Computed values

AgLiTe₄Y₂ in P2/m by HSE -> calculated band gap 1.23 eV
PaTe₃ in P2₁/m by r2SCAN+rVV10 -> calculated band gap 0.00 eV
Cs₂HgS₄Sn in C2/c by HSE -> calculated band gap 2.33 eV
C₃Sr₂ in C2/m by HSE -> calculated band gap 1.63 eV
B₄O₈Th in C2/m by HSE -> calculated band gap 5.90 eV
ordered Mg₀.₂₅Cd₀.₅Zn₀.₂₅S in I4̄2m by DD-r2SCANH with spin-orbit coupling -> calculated band gap 3.51 eV
CrO₃Rh in R3c by HSE -> calculated band gap 3.11 eV
K₃NbS₃Te in Pm by HSE -> calculated band gap 2.47 eV
As₂Ca₂Cd₂S in R3̄m by HSE -> calculated band gap 1.77 eV
BaBi₂O₂₄Ru₈ in P2₁/m by HSE -> calculated band gap 1.49 eV
AsGeInSi in Cc by DD-r2SCANH with spin-orbit coupling -> calculated band gap 1.01 eV
Mg4(CN2)N2 in P212121 by HSE -> calculated band gap 3.53 eV